{"formula": "MnFeSiO4", "sg": "Cmc2_1", "xc": "HSE", "ΔHf [eV/atom]": -2.2}
{"formula": "La2BiH3", "sg": "P-3m1", "xc": "r²SCAN", "ΔHf [eV/atom]": -0.9}